Compound	Space group	Theory	Remark	Formation energy per atom [eV atom⁻¹]
TaMoCuPt	Pmmm	DFT (LDA)	-	-0.2
CoNiCuAl3	P3m1, trigonal	DFT (LDA)	doubtful: it includes the strain energy of another functional's geometry	-0.5
Pt2Si2S5O	Cm	DFT-PBEsol	doubtful: it includes the strain energy of another functional's geometry	-0.7
Au2AlGaS4	I-4	WC	-	-0.5